| Formula | Space group | Case | Method | Result |
|---|---|---|---|---|
| CePa2 (21-30) | P6/mmm | - | DFT-PBE | surface energy 1.19 J/m2 |
| Nd2RhGe6 | Amm2 | (113) surface | PET-MAD, on a structure that it relaxed and DFT didn't | C adsorption energy from a machine-learned potential (structure relaxed with the same potential) 2.56 eV; adsorption energy E_ads of CH3 (structure optimized and energy computed with a machine-learning interatomic potential) 0.15 eV; adsorption energy difference E_ads(C) − E_ads(CH3) from MLIP relaxations 2.41 eV |
| Bi2CaKO6 | Pmc2_1 | - | DFT-r2SCAN | magnetic moment 0.00 μB per atom |
| 30 nm of Ge with 2×10²⁰ cm⁻³ P on 1×10¹⁷ cm⁻³ Ga, after 10000 s at 550 °C | - | - | VASP (PBE) | active dopant conc. (surface) 3.21 10¹⁹ cm⁻³ |
| +1.2%-strained Cl–Si(O)–NH–Si–SH dimer configuration | - | - | VASP (PBE, half hole) | shift in 2p binding energy of the Si atom on the right 1.07 eV |
| GaPdPt2 (001) | P4/mmm | - | DFT-r2SCAN | surface energy 1.60 J/m2 |
| GdCu2 | P6/mmm | - | DFT-r2SCAN | magnetic moment 0.00 μB per atom |
| LaIrGa2Ge | I4mm | (112) surface | DFT-r2SCAN | ΔE_ads of carbon calculated with this attempt's density functional 2.90 eV |